DFT results

* zinc-blende GaAs in F-43m, no. 216, boron–gallium complex (B<sub>Ga</sub>–Ga<sub>As</sub>), charge +1, spin 1/2, about Cs symmetry, nucleus: As with 4 Ga at 2.44 to 2.47 Å, 4.04 Å from the atom with the most spin, mean of 2 alike: HSE (remark: probably depends on the cell's size; the isotropic part lacks core polarization; in a test radical the isotropic part was over 25% off the all-electron value) ⁷⁵As A-tensor principal value closest to zero 14.4 MHz, arsenic-75 hyperfine tensor eigenvalue with the middle absolute value 16.8 MHz, largest-magnitude principal value of the ⁷⁵As hyperfine tensor 94.2 MHz